Within DFT-r2SCAN, an O atom (bonded to 1 In and 2 Zn; 2.77 Å from the defect) at interstitial H (charge -1; as H on metal; nearest metals Zn at 1.8 Å, Zn at 2.0 Å, Ga at 2.0 Å, Ga at 2.8 Å and Zn at 3.1 Å) in amorphous InGaZnO4 (cooled at 3 K/ps) (remark: such values missed their lab check; a learned potential made the glass; usually not the lowest form at this charge) is found to have a C_Q(¹⁷O) of 1.30 MHz and a quadrupolar asymmetry of 0.76.

Within LAK on r²SCAN geometries, an O atom (bonded to 2 In and 1 Ga; to 3 In and 1 Ga without the defect; 2.06 Å from the defect) at an O vacancy (charge +2; the missing O was bonded to 1 In and 2 Ga; nearest metals In at 2.1 Å, Ga at 2.2 Å, Ga at 2.3 Å, Ga at 2.7 Å and Ga at 3.2 Å) in amorphous In-Ga mixed oxide with a molar In-to-Ga ratio of 1:1 (remark: such values missed their lab check; a learned potential made the glass; includes a lasting rearrangement of the glass) is found to have a C_Q(¹⁷O) of -3.17 MHz.